DFT results

With r²SCAN, we obtain for Sc₆Sn₂N in P-3m1 a density of states within about 0.2 eV of the Fermi level of 1.210 states/eV per atom.